Calculated properties

InGaZnO4 (amorphous, quench rate = 3 K/ps), O atom (bonded to 3 In and 1 Ga at 2.01 to 2.35 Å), defect-free, quenched sample 5; LAK on r2SCAN geometries (remark: such values missed their lab check; a learned potential made the glass); quadrupole coupling C_Q of ¹⁷O: -2.10 MHz
copper dialuminide [I4/mcm], In diffusing by the vacancy mechanism, on Al's site, paired with a vacancy of Al; RPBE on r2SCAN geometries (remark: the same calculation in r2SCAN missed its lab check); activation energy of diffusion at a fixed vacancy concentration: 0.45 eV
reaction AlH(Me-amd)* → Al(Me-amd)* + H* on Al-terminated RuAl(100), Me-amd: N,N'-dimethylacetamidinate; rev-vdW-DF2 (remark: this method missed its lab check); activation barrier from the adsorbed reactant: 0.95 eV
Ti(CH3C(CH3)O) adsorbed on Si-terminated C54-TiSi2(111); r2SCAN+rVV10//rev-vdW-DF2 (remark: the same calculation in rev-vdW-DF2 missed its lab check); formation energy (against Ti(s), CH4(g), H2O(g) and H2(g)): 0.83 eV
a-In–Ga–Zn–O with cation ratio In:Ga:Zn = 2:2:1, O atom (bonded to 1 In, 1 Ga and 1 Zn; 3.51 Å from the defect) at interstitial H (charge -1; as H on metal; nearest metals In at 1.8 Å, In at 2.1 Å, Ga at 3.3 Å, Zn at 3.4 Å and In at 3.6 Å); LAK on r2SCAN geometries (remark: such values missed their lab check; a learned potential made the glass; usually not the lowest form at this charge); quadrupole coupling C_Q of ¹⁷O: 5.44 MHz
(Y, Nb) co-doped SrTiO3 perovskite (1 Y and 1 Nb on Ti sites per 4 f.u.), lowest arrangement found, stress-free, space group P1, pseudocubic axes a ≤ b ≤ c; GGA-PBEsol (remark: not checked against measurements; the cell is polar, so this may be a frozen ferroelectric's response; omits the quantum motion that keeps real SrTiO3 non-polar; includes local shifts around the defects); ionic polarization from formal charges: 23.3 μC/cm²
a-In–Ga–Zn–O with cation ratio In:Ga:Zn = 1:3:2, O atom (bonded to 2 In, 1 Ga and 1 Zn; 3.88 Å from the defect) at interstitial H (charge -1; as H on metal; nearest metals Zn at 1.6 Å, Ga at 2.2 Å, Zn at 2.7 Å, Ga at 2.9 Å and In at 3.0 Å); LAK on r2SCAN geometries (remark: such values missed their lab check; a learned potential made the glass; usually not the lowest form at this charge); quadrupole coupling C_Q of ¹⁷O: 2.62 MHz
gaseous Mo(C6H6)(CO)⁺, doublet, cation of: (benzene)(carbonyl)molybdenum; r2SCAN-D4//ωB97X-D3(BJ); electronic energy of the quartet relative to the doublet: 0.47 eV
perovskite SrTiO3 with 2 substitutional Sc_Ti and 1 V_O in 8 formula units, lowest arrangement found, stress-free, space group P1, pseudocubic axes a ≤ b ≤ c, single domain at 0 K and fixed strain; r2SCAN+rVV10 with PBEsol's Born charges and ε∞ (remark: this method missed its lab check; a very soft mode makes the permittivity uncertain along one axis; the cell is polar, so this may be a frozen ferroelectric's response; omits the quantum motion that keeps real SrTiO3 non-polar); lowest principal static permittivity: 87.8; middle principal static permittivity: 128; highest principal static permittivity: 207
individual Al adatom at the Cu(111) B-step with triangular microfacets; r2SCAN+rVV10 (remark: the adatom is metastable, as it's lower once it enters or rearranges the surface); distance to the nearest Cu atom (at the step's foot): 2.43 Å; Bader charge (at the step's foot): 1.09 e; magnitude of its Hirshfeld spin moment (at the step's foot): 0.00 μB
first transition state in the aqueous oxidation of the Si-H bond of SiH(GeH3)F-H (a cluster model of SiGe) by peracetic acid, 3 further explicit waters, etchant at 1 mol/L, multistep oxidation; at this point: Si-O forms and H transfer; B3LYP-D4/C-PCM; Si-H distance (bond to the leaving group): 1.481 Å; magnitude of the imaginary frequency: 214 cm-1; Si-O distance (forming bond): 2.060 Å; angle between the forming bond and the bond to the leaving group: 86 degrees
alpha-calcium fluoride, W interstitial; HSE06 (remark: a lower state may be missing; this method missed its lab check on levels); zero phonon line (hole capture at charge +2): 4.74 eV; relaxation energy (hole capture at charge +2): 1.25 eV; mean phonon energy (hole capture at charge +2): 55 meV; lower bound on the Huang Rhys factor (hole capture at charge +2): 22.7; classical barrier to nonradiative capture (hole capture at charge +2): 2.42 eV; emission peak if radiative (hole capture at charge +2): 3.48 eV